We ran DFT-LDA on HfZrSn2S8 (Cm, monoclinic) (remark: doubtful) and found that its CBM effective mass is 0.57 m₀. We ran r2SCAN+rVV10 on Ti3Mn3IrRh2Sn3 (Imm2, orthorhombic) (remark: doubtful: the gap is so narrow that the bands may be inverted) and found that its CBM effective mass is 1.89 m₀. When YLuGe2O7 (C2, monoclinic) is calculated with r2SCAN+D3(BJ), the CBM effective mass is 0.43 m₀. When LiSrAs (P4/nmm, tetragonal) is calculated with r2SCAN meta-GGA, the CBM effective mass is 0.24 m₀. When Zr2Ni2GaSb (I-42d) is calculated with LDA+U (remark: doubtful: the gap is so narrow that the bands may be inverted), the CBM effective mass is 0.26 m₀. When Sr2Ti2SnO8 (C2/m, monoclinic) is calculated with GGA-PBEsol (remark: doubtful), the CBM effective mass is 2.30 m₀. We ran r2SCAN meta-GGA on KAgTe (P-6m2, hexagonal) and found that its CBM effective mass is 0.10 m₀. We ran DFT-LDA on BiSc3In2N6 (P3m1, trigonal) and found that its CBM effective mass is 0.42 m₀. When In2SSeTe (Cm) is calculated with GGA-PBEsol (remark: doubtful: the gap is so narrow that the bands may be inverted), the CBM effective mass is 0.09 m₀. We ran MVS on ZrTiSn2S2Se6 (Cm, monoclinic) (remark: doubtful) and found that its CBM effective mass is 0.92 m₀. When Al4PAsSb2 (R3m, rhombohedral) is calculated with AK13, the CBM effective mass is 0.32 m₀. When RbYO2 (P63/mmc) is calculated with GGA-PBEsol, the CBM effective mass is 0.62 m₀. We ran GGA-PBEsol on LiBaAs (P63/mmc) (remark: doubtful) and found that its CBM effective mass is 0.37 m₀. When Sr2CdO2Br2 (C2/m, monoclinic) is calculated with GGA-PBEsol, the CBM effective mass is 0.36 m₀. We ran r2SCAN meta-GGA on Ca2SiO4 (Pbam) and found that its CBM effective mass is 0.53 m₀. When La3YAl4S12 (Pm, monoclinic) is calculated with GGA-PBEsol (remark: doubtful), the CBM effective mass is 1.17 m₀. When Zn6S5Te (Cm) is calculated with GGA-PBEsol, the CBM effective mass is 0.15 m₀. We ran GGA-PBEsol on Sr2AuP (R3m) and found that its CBM effective mass is 0.36 m₀. When Mg2Be3S2Se3 (R3m) is calculated with BEEF-vdW, the CBM effective mass is 0.41 m₀. When Pb6SSe5 (C2/m, monoclinic) is calculated with HISS (remark: doubtful), the CBM effective mass is 0.15 m₀. We ran r2SCAN+D3(BJ) on HgB2C8P8 (P-3m1, trigonal) and found that its CBM effective mass is 1.29 m₀. When Cd2Mg2S3Se (R3m, rhombohedral) is calculated with DFT-LDA, the CBM effective mass is 0.17 m₀. When K2Al2Se3Te (C2) is calculated with r2SCAN+D3(BJ)-ATM, the CBM effective mass is 0.28 m₀. We ran r2SCAN meta-GGA on InBN2 (I-42d, tetragonal) and found that its CBM effective mass is 0.32 m₀.